DFT results

compound	space group	case	theory	remark	result
trigonal strontium zinc nitride (SrZn2N2)	P-3m1	n-type conduction	HSE06 with spin–orbit coupling	-	Seebeck coefficient at 600 K (doping 1e+18 per cm³) -354 μV/K; Seebeck coefficient at 600 K (doping 1e+19 per cm³) -170 μV/K; Seebeck coefficient at 600 K (doping 1e+20 per cm³) -54 μV/K
rhombohedral silver nitrate	R3m	holes in the valence band	r²SCAN with spin–orbit coupling	-	Seebeck coefficient at 600 K (doping 1e+18 per cm³) 823 μV/K; Seebeck coefficient at 600 K (doping 1e+19 per cm³) 624 μV/K; Seebeck coefficient at 600 K (doping 1e+20 per cm³) 426 μV/K; Seebeck coefficient at 600 K (doping 1e+21 per cm³) 232 μV/K
HfZrO4	I41/a	holes	HSE06 with spin–orbit coupling	-	Seebeck coefficient at 600 K (doping 1e+18 per cm³) 858 μV/K; Seebeck coefficient at 600 K (doping 1e+19 per cm³) 660 μV/K; Seebeck coefficient at 600 K (doping 1e+20 per cm³) 462 μV/K; Seebeck coefficient at 600 K (doping 1e+21 per cm³) 267 μV/K
rhombohedral thallium scandium selenide (TlScSe2)	R-3m	holes in the valence band	r²SCAN with spin–orbit coupling	The undoped crystal's own electrons and holes change the coefficient by 10 μV/K or more up to 10¹⁸ per cm³ at 900 K, and the second set's often at heavier doping and lower temperature too. Those values hang on the gap, and on giving electrons and holes the same relaxation time. r2SCAN usually makes a gap too narrow. HSE06 gives these bands a gap of 0.88 eV	Seebeck coefficient at 600 K (doping 1e+18 per cm³) 430 μV/K; Seebeck coefficient at 600 K (doping 1e+19 per cm³) 240 μV/K; Seebeck coefficient at 600 K (doping 1e+20 per cm³) 87 μV/K
monoclinic MgSb4Se7	C2/m	n-type conduction	HSE06 with spin–orbit coupling	-	Seebeck coefficient at 600 K (doping 1e+18 per cm³) -394 μV/K; Seebeck coefficient at 600 K (doping 1e+19 per cm³) -214 μV/K; Seebeck coefficient at 600 K (doping 1e+20 per cm³) -80 μV/K
orthorhombic calcium zirconate	Cmcm	n-type conduction	r²SCAN with spin–orbit coupling	-	Seebeck coefficient at 600 K (doping 1e+18 per cm³) -562 μV/K; Seebeck coefficient at 600 K (doping 1e+19 per cm³) -365 μV/K; Seebeck coefficient at 600 K (doping 1e+20 per cm³) -180 μV/K; Seebeck coefficient at 600 K (doping 1e+21 per cm³) -72 μV/K
CuScAs2O7	C2	electrons	HSE06 with spin–orbit coupling	-	Seebeck coefficient at 600 K (doping 1e+18 per cm³) -484 μV/K; Seebeck coefficient at 600 K (doping 1e+19 per cm³) -289 μV/K; Seebeck coefficient at 600 K (doping 1e+20 per cm³) -117 μV/K
trigonal ordered Mg0.5Cd0.5S	P3m1	holes in the valence band	r²SCAN with spin–orbit coupling	-	Seebeck coefficient at 600 K (doping 1e+18 per cm³) 697 μV/K; Seebeck coefficient at 600 K (doping 1e+19 per cm³) 499 μV/K; Seebeck coefficient at 600 K (doping 1e+20 per cm³) 303 μV/K; Seebeck coefficient at 600 K (doping 1e+21 per cm³) 124 μV/K